Computed values

ZnY2O4 in #227 by AM05 → average electron effective mass 0.34 m_e
ordered Mg0.5Hg0.5Te in #156 by HSE06 → average electron effective mass 0.08 m_e
KRhS2 in #166 by PBEsol → heat of formation -0.84 eV per atom
In5AlSb6 in #146 by LDA (remark: doubtful: it includes the strain energy of another functional's geometry) → heat of formation -0.11 eV per atom